First-principles data

PBEsol+D3(BJ) gives hexagonal ordered Mg0.5Zn0.5O (P-6m2) (ε_[0001] = -0.8%, uniaxial) an energy relative to the unstrained cell of 0.424 meV/atom and a uniaxial stress, positive in tension of -1.553 GPa.
PET-OMat-S (machine-learned potential) predicts that orthorhombic Na4SeSO8 (F222) (ε_[100] = -3.6%, uniaxial) has an energy relative to the unstrained cell of 3.420 meV/atom and a uniaxial stress, positive in tension of -2.283 GPa.
PET-OMAD-S+D3(BJ) (machine-learned potential) gives monoclinic CaGa4O7 (C2/c) (ε_biax = -1% in the (001) plane) an energy relative to the unstrained cell of 1.568 meV/atom and a mean in-plane stress, positive in tension of -1.873 GPa.
MACE-MPA-0 (machine-learned potential) gives Ga2AlN2As (P3m1) (+3.6% uniaxial strain along [11-20]) an energy relative to the unstrained cell of 6.237 meV/atom and a uniaxial stress, positive in tension of 3.882 GPa.